tantalum gallium chloride (Ta2GaCl6) [C2/m] / rev-vdW-DF2 / average DOS within approximately ±0.2 eV of the Fermi level 0.177 states/eV per atom
Rh7Ag [Fm-3m] / GGA-PBEsol / average DOS within approximately ±0.2 eV of the Fermi level 1.563 states/eV per atom
TaRu2In intermetallic [Fm-3m], +6.75% shear strain between [110] and [001] / r²SCAN (remark: doubtful: the average over energy may be far from the value at the Fermi level itself, and can even change the other way) / average DOS within approximately ±0.2 eV of the Fermi level 0.101 states/eV per atom
Zr4CN3 [Cmmm] / revTPSS / average DOS within approximately ±0.2 eV of the Fermi level 0.296 states/eV per atom
NbPt2Ni intermetallic [I4/mmm], on the lattice of HfPt2Ni / r²SCAN / average DOS within approximately ±0.2 eV of the Fermi level 0.485 states/eV per atom / ⟨v_F⟩ 4.322 10⁵ m/s / Hill shear modulus 98.12 GPa / E_VRH 255.2 GPa / elastic constant C11 296.0 GPa / elastic constant C12 165.7 GPa
LiYbPb intermetallic [P-6m2] / r²SCAN / average DOS within approximately ±0.2 eV of the Fermi level 0.329 states/eV per atom
yttrium nickel indium germanide (Y2Ni3InGe4) [P-4m2] / vdW-DF-cx (remark: doubtful) / average DOS within approximately ±0.2 eV of the Fermi level 0.339 states/eV per atom
Pd6CoAl2 [Fmmm] / GGA-PBEsol / average DOS within approximately ±0.2 eV of the Fermi level 0.833 states/eV per atom / spin polarization P close to the Fermi level -59.36 % / largest on-site spin moment 1.737 Bohr magnetons
tantalum germanide (Ta8Ge) [I4/mmm] / HSE / average DOS within approximately ±0.2 eV of the Fermi level 0.632 states/eV per atom
Zr2PdAuGa4 intermetallic [Amm2] / GGA-PBEsol / average DOS within approximately ±0.2 eV of the Fermi level 0.496 states/eV per atom
kotulskite (palladium monotelluride) [P63/mmc], +3.38% shear strain between [1-100] and [0001] / SCAN / average DOS within approximately ±0.2 eV of the Fermi level 0.490 states/eV per atom / ⟨v_F⟩ 6.090 10⁵ m/s
ScNiGa intermetallic [P-62m], +1.5% uniaxial strain along [1-100] / vdW-DF2 (remark: doubtful) / average DOS within approximately ±0.2 eV of the Fermi level 0.761 states/eV per atom